BaNi2Sb2 (space group P21/m)
functional: r2SCAN
interband ε2 (3 eV): 9.3
interband ε2 (5 eV): 6.3

NiAl (nickel monoaluminide) (space group C2/m)
functional: r2SCAN
interband ε2 (0.5 eV): 63
interband ε2 (0.75 eV): 44
interband ε2 (1 eV): 31
interband ε2 (1.25 eV): 21
interband ε2 (1.5 eV): 18
interband ε2 (2 eV): 13

La$_{2}$AuSi (lanthanum gold silicide) (space group P2$_{1}$/m)
functional: r2SCAN
interband ε2 (3 eV): 9.5
interband ε2 (5 eV): 9.3

La$_{3}$Ni$_{7}$Al$_{2}$ intermetallic (space group R$\bar{3}$m)
functional: r2SCAN
interband ε2 (0.5 eV): 81
interband ε2 (0.75 eV): 59
interband ε2 (1 eV): 45
interband ε2 (1.25 eV): 38
interband ε2 (1.5 eV): 34
interband ε2 (2 eV): 21

ZnAl$_{5}$ intermetallic (space group Cm)
functional: r2SCAN
interband ε2 (3 eV): 4.1
interband ε2 (5 eV): 0.98

LaPdAg$_{4}$ intermetallic (space group F$\bar{4}$3m)
functional: r2SCAN
interband ε2 (3 eV): 6.2
interband ε2 (5 eV): 6.7

Nd$_{5}$Bi$_{3}$ intermetallic (space group P6$_{3}$/mcm)
functional: r2SCAN+rVV10
interband ε2 (0.5 eV): 25
interband ε2 (0.75 eV): 12
interband ε2 (1 eV): 11
interband ε2 (1.25 eV): 14
interband ε2 (1.5 eV): 17
interband ε2 (2 eV): 12

Th2Pd (space group I4/mcm)
functional: r2SCAN
interband ε2 (3 eV): 9.8
interband ε2 (5 eV): 7.3

Fe2Rh5Pd (space group I4/mmm)
functional: r2SCAN
interband ε2 (0.5 eV): 113
interband ε2 (0.75 eV): 77
interband ε2 (1 eV): 65
interband ε2 (1.25 eV): 56
interband ε2 (1.5 eV): 50
interband ε2 (2 eV): 40

SrPd2In (space group Pmma)
functional: r2SCAN
interband ε2 (0.5 eV): 32
interband ε2 (0.75 eV): 37
interband ε2 (1 eV): 31
interband ε2 (1.25 eV): 25
interband ε2 (1.5 eV): 22
interband ε2 (2 eV): 14

Ag6AuGa (space group P4/mmm)
functional: r2SCAN
interband ε2 (0.5 eV): 151
interband ε2 (0.75 eV): 65
interband ε2 (1 eV): 31
interband ε2 (1.25 eV): 20
interband ε2 (1.5 eV): 14
interband ε2 (2 eV): 6.7

In$_{2}$GaBi intermetallic (space group P2$_{1}$/m)
functional: r2SCAN+rVV10
interband ε2 (0.5 eV): 141
interband ε2 (0.75 eV): 93
interband ε2 (1 eV): 75
interband ε2 (1.25 eV): 50
interband ε2 (1.5 eV): 38
interband ε2 (2 eV): 24

La$_{4}$GeS$_{3}$ (space group R$\bar{3}$m)
functional: r2SCAN+rVV10
interband ε2 (3 eV): 5.4
interband ε2 (5 eV): 5.1

TiRh$_{2}$Zn intermetallic (space group P4/mmm)
functional: r2SCAN
interband ε2 (3 eV): 30
interband ε2 (5 eV): 10

Sr$_{2}$Mg$_{3}$Zn$_{6}$ intermetallic (space group Cmmm)
functional: r2SCAN
interband ε2 (0.5 eV): 103
interband ε2 (0.75 eV): 55
interband ε2 (1 eV): 36
interband ε2 (1.25 eV): 21
interband ε2 (1.5 eV): 18
interband ε2 (2 eV): 9.5

BiSc$_{6}$As$_{3}$P$_{2}$ (space group C2/m)
functional: r2SCAN
interband ε2 (3 eV): 13
interband ε2 (5 eV): 8.1